Simulation summary

| compound | symmetry | case | functional | remark | result |
|---|---|---|---|---|---|
| BaCdO2 | P3121 | - | HSE06 | - | electron effective mass m* 0.41 m_e |
| Cu2AgFrSe2 | C2/m, no. 12 | - | TM | - | harmonic mean of the directional hole effective masses 0.552 m_e |
| GaRhSr | P4/nmm, no. 129 | under biaxial strain of -0.75% in the (001) plane | HISS | - | theoretical energy band gap 0.00 eV |
| Pt2Ta | I4/mmm, no. 139 | - | rev-vdW-DF2 | - | incompressibility 265 GPa |
| MgCd2S3 | I-4m2 | +1.5% uniaxial strain along [001] | r2SCAN | - | energy difference ΔE with respect to the unstrained lattice 0.434 meV atom⁻¹; longitudinal stress in uniaxial tension (+) or compression (−) 0.427 GPa |
| ordered ZnSe0.125Te0.875 | P3m1, no. 156 | - | Stillinger-Weber (force field) | without LO-TO splitting | ω_max(Γ) 302 1/cm |
| Sr2PtO4 | Cmmm | - | PBEsol | - | incompressibility 97 GPa |
| Rb2H2Te | C2/c, no. 15 | under biaxial strain of -0.8% in the (100) plane | PBEsol | - | mean atomic volume 29.6 Å³/atom |
| Zr3Ru2NiGa3 | P-62m | - | HISS | - | N(E) within ~0.2 eV of EF 0.508 states/eV per atom |
| In3SiCN3 | Pm | - | PBEsol | - | incompressibility 154 GPa |
| AuCaSi | P-6m2, no. 187 | - | r2SCAN | - | formation energy -0.71 eV per atom |
| Al2InCNO | R-3m, no. 166 | - | r2SCAN | - | mean atomic volume 11.6 Å³/atom |